First-principles data

| compound | symmetry | system | functional | remark | highest-frequency Γ mode without LO–TO splitting [cm-1] |
|---|---|---|---|---|---|
| CdBe3SeTe3 | Amm2, no. 38 | - | DFT (r2SCAN) | without LO-TO splitting | 501 |
| CdPbF6 | R-3, no. 148 | +1.5% isotropic strain within the (0001) plane | hybrid DFT (HSE06) | doubtful: it relaxed to a cell whose proportions differ from the given one's by over 8%; without LO-TO splitting | 574 |
| C11b Cr2Al | I4/mmm | - | hybrid DFT (HSE06) | without LO-TO splitting | 445 |
| LiSrCuF6 | P312, no. 149 | +2.25% axial strain along [1-100] at fixed cross-section | DFT-PBEsol | without LO-TO splitting | 487 |